Simulation summary

Task: estimate the DFT (PBEsol) result for In2Ga3BAs6 (Pmm2).
Answer: modulus of rigidity (Hill average) 37.25 GPa, Young's modulus (Voigt–Reuss–Hill average) 94.76 GPa, νH 0.272, HV (empirical estimate) 5.624 GPa, isotropic aggregate VP 4.657 km s⁻¹ and polycrystalline shear wave velocity 2.606 km s⁻¹

Task: estimate the PET-MAD-S 1.6 (machine-learned potential) result for Ti3MoCN3 (R3m).
Answer: modulus of rigidity (Hill average) 137.1 GPa, Young's modulus (Voigt–Reuss–Hill average) 350.2 GPa, elastic stiffness constant C11 432.0 GPa, elastic stiffness constant C12 164.9 GPa, elastic stiffness constant C13 184.7 GPa and elastic stiffness constant C33 424.8 GPa